| formula | space group | theory | net magnetic moment [μB/atom] |
|---|---|---|---|
| Mn2SiSe4 | I-42m | DFT-HSE06 | 0.00 |
| VHf2SeS5 | Cm | rVV10 | 0.11 |